Simulation summary

We ran PET-OMAD-S (machine-learned potential) on In2AuSrGe [I4mm] and found that its second-order elastic constant C44 is 25.28 GPa, its Poisson's ratio (Voigt–Reuss–Hill average) is 0.323, its longitudinal wave velocity of the polycrystalline aggregate is 3.325 km/s, its polycrystalline transverse sound velocity is 1.700 km/s and its Debye temperature from elastic constants is 196.6 K.
We ran GGA-PBEsol on Sc2V2O7 [C2/m] (spins ferromagnetic) and found that its magnetization M is 0.18 μB/atom.
When GaInZnO4 [Imma] is calculated with HSE06 hybrid DFT, the atomic volume is 11.6 Å^3/atom.
We ran rev-vdW-DF2 on Ge2Bi2S2Te3 [R3m] (+1.6% biaxial strain parallel to (0001)) and found that its calculated direct gap Eg,dir is 0.468 eV.
When ordered Mg0.25Cd0.5Zn0.25Te [R3m] (R3m chemical order, 10% hetero-pairs) is calculated with HSE06 hybrid DFT, the energy difference ΔE with respect to the R3m arrangement having 40% dissimilar-atom pairs is 0.603 meV/atom.
When Rb3SeO4F [I4/mcm] is calculated with GGA-PBEsol (remark: doubtful), the direction-averaged hole mass mh (harmonic mean) is 3.536 mₑ.
We ran r2SCAN meta-GGA on Co3Fe2 [R-3m] and found that its density of states within about 0.2 eV of the Fermi energy is 0.525 states/eV per atom, its spin polarization around the Fermi energy is -53.09 % and its highest spin magnetic moment among all atomic sites is 2.924 μB.
We ran PBEsol+SOC on Co2NiSn [P4/mmm] and found that its density of states within about 0.2 eV of the Fermi energy is 1.315 states/eV per atom, its highest spin magnetic moment among all atomic sites is 1.010 μB and its maximum absolute local orbital moment is 0.061 μB.
When Se2S [P21] (at a pressure of 4 GPa) is calculated with GLLB-SC, the calculated electronic band gap is 2.01 eV.
When Na3SbCo2O6 [C2/m] (spins parallel) is calculated with GGA-PBEsol, the atomic volume is 10.9 Å^3/atom.
When SnCs2BrCl3I2 [Cm] is calculated with PET-OMat-S (machine-learned potential), the enthalpy of formation is -1.43 eV per atom.
When Ta3O8 [Pmma] (-1.5% uniaxial strain parallel to [010]) is calculated with HSEsol, the calculated electronic band gap is 0.00 eV.
When Hf3Te2 [I4/mmm] (+2.25% uniaxial strain along [100]) is calculated with r²SCAN+D3(BJ), the atomic volume is 24.8 Å^3/atom.
We ran HSE06 hybrid DFT on ordered In0.5Ga0.5P0.75As0.25 [P3m1] and found that its calculated electronic band gap is 0.99 eV.
We ran optB86b-vdW+SOC on In4Cr2Ca [I4/mmm] (remark: not the ground state) and found that its density of states within about 0.2 eV of the Fermi energy is 0.600 states/eV per atom, its highest spin magnetic moment among all atomic sites is 3.516 μB and its maximum absolute local orbital moment is 0.017 μB.
We ran r2SCAN meta-GGA on Al2Ba2O5 [P4/mmm] (at a pressure of 20 GPa) and found that its isotropic shear modulus μ (Hill approximation) is 109.6 GPa, its modulus of elasticity (Hill average) is 282.2 GPa, its second-order elastic constant C11 is 325.6 GPa, its second-order elastic constant C12 is 230.6 GPa and its second-order elastic constant C13 is 132.8 GPa.
When Al3In3Sb4As2 [P3m1] is calculated with DFT-LDA, the calculated electronic band gap is 0.00 eV.
When RuCoCe2Si2 [P-4m2] is calculated with GGA-PBEsol, the atomic volume is 18.3 Å^3/atom.
We ran PET-OMat-S (machine-learned potential) on BiZn2I [P4/mmm] and found that its second-order elastic constant C11 is 44.15 GPa, its second-order elastic constant C12 is 60.24 GPa, its second-order elastic constant C13 is 22.64 GPa, its second-order elastic constant C33 is 80.97 GPa and its second-order elastic constant C44 is 16.56 GPa.
We ran r2SCAN meta-GGA on AlNiIrMn [Pmmm] (remark: doubtful: it relaxed to a cell whose proportions differ from the given one's by over 8%) and found that its orbital magnetic moment of the most magnetic element is 0.018 μB, its Poisson's ratio (Voigt–Reuss–Hill average) is 0.290, its longitudinal wave velocity of the polycrystalline aggregate is 5.558 km/s, its polycrystalline transverse sound velocity is 3.023 km/s and its Debye temperature from elastic constants is 426.6 K.
When Zr4CoN5 [I4/m] is calculated with HSE06 hybrid DFT (remark: not the ground state), the magnetization M is 0.23 μB/atom.
When CsHBr2 [I4/mcm] is calculated with r2SCAN meta-GGA, the isotropic shear modulus μ (Hill approximation) is 4.92 GPa, the modulus of elasticity (Hill average) is 12.85 GPa, the second-order elastic constant C11 is 17.73 GPa, the second-order elastic constant C12 is 10.17 GPa and the second-order elastic constant C13 is 7.80 GPa.
We ran MACE-MPA-0 (machine-learned potential) on CdPb4Se5 [I4/mmm] and found that its atomic volume is 29.0 Å^3/atom.
We ran mBEEF on Au2MgCaSi2 [P-3m1] (constrained to the CaMgPd2Si2 lattice) and found that its density of states within about 0.2 eV of the Fermi energy is 0.299 states/eV per atom.